Computed values

* GeSb2Zr6 (P-62m), ordered, space group P-62m, 42% unlike pairs: PET-MAD-S 1.6 (machine-learned potential) (remark: doubtful: a label or description may not fit the structure that was computed) energy relative to the P-62m order with 50% unlike pairs 77.20 meV/atom